Calculated properties

Within HSE06 hybrid DFT, Nb$_4$Au$_3$ (P6/mmm) is found to have a bulk modulus of 190 GPa. Within r2SCAN meta-GGA, In$_5$P$_3$As$_2$ (I$\bar{4}$m2) is found to have a bulk modulus of 64 GPa. Within DFT (PBEsol), ZrNi2Si2 (I4/mmm) (at 7.5 GPa) is found to have a bulk modulus of 217 GPa. Within BEEF-vdW, Sr$_3$InO (Pm$\bar{3}$m) is found to have a bulk modulus of 36 GPa. Within PET-OMAD-S (machine-learned potential), Hf$_3$ZrN$_4$ (Pmm2) is found to have a bulk modulus of 242 GPa. Within PET-OMAD-S (machine-learned potential), Y$_3$AuZn$_2$ (P$\bar{3}$m1) is found to have a bulk modulus of 71 GPa. Within HSE06 hybrid DFT, La2PtAu (R-3m) is found to have a bulk modulus of 63 GPa. Pt$_3$Ni$_3$Ge$_2$Si (P$\bar{6}$2m) was studied in DFT (PBEsol), where its bulk modulus equals 213 GPa. ScHfIrPd (F$\bar{4}$3m) was studied in MACE-MPA-0 (machine-learned potential), where its bulk modulus equals 156 GPa. Within DFT (PBEsol), CaGa2O4 (P21) is found to have a bulk modulus of 50 GPa. CrSn$_2$ (P6$_2$22) was studied in DFT (PBEsol) (remark: not the ground state), where its bulk modulus equals 65 GPa. Ag2NiSn (P4/mmm) was studied in DFT (PBEsol), where its bulk modulus equals 125 GPa. Ta2Nb2Pt (Cm) was studied in PET-OMat-S (machine-learned potential), where its bulk modulus equals 193 GPa. B2 RuSi was studied in DFT (PBEsol), where its bulk modulus equals 276 GPa. Within DFT (PBEsol), Ti$_2$CoIr$_3$ (R$\bar{3}$m) is found to have a bulk modulus of 265 GPa. Within DFT (PBEsol), RbSnS$_2$F (P2$_1$/m) is found to have a bulk modulus of 27 GPa.